Computed values

At the r2SCAN level, AsCu3Se4 (Fmm2, #42) shows a density of states within about 0.4 eV of the Fermi level of 0.342 states/eV per atom.
At the PBEsol level, Fe3In (Fm-3m, #225) shows a mean distance to the nearest neighbour of 2.572 Å, a lattice constant a of 5.941 Å and a mean distance from the In site to its 8 nearest neighbours of 2.572 Å.
According to HSE06, C4H7BrINTe2 (Cc, #9) has a shortest distance from H to its first shell of neighbours of 1.085 Å and a longest distance from H to its first shell of neighbours of 1.095 Å.
According to rVV10, Ag2GeMnS4 (I-4, #82) (120° spiral magnetic order) has a net magnetic moment of 0.00 μB/atom.
According to HSE06, NO2SrTa (Pmc21, #26) (uniaxial strain ε = -2% along [010]) has a volume of 13.1 Å³/atom.
At the AM05 level, Al4Ga2P3Sb3 (Pmm2, #25) shows a mean electron effective mass of 0.14 m_e.
At the r2SCAN+D3(BJ) level, Nb3S8Ti (P-3m1, #164) shows a lattice constant a of 6.745 Å, a lattice constant c of 5.856 Å, a density of 4.196 g/cm³ and a mean distance to the nearest neighbour of 2.446 Å.
At the PBEsol level, Ga6NiSr (P4/mmm, #123) shows a density of states within about 0.2 eV of the Fermi level of 0.281 states/eV per atom, a shear modulus (Hill average) of 38.10 GPa, a Young's modulus (Hill average) of 97.77 GPa, an elastic constant C11 of 131.5 GPa, an elastic constant C12 of 33.40 GPa and an elastic constant C13 of 53.48 GPa.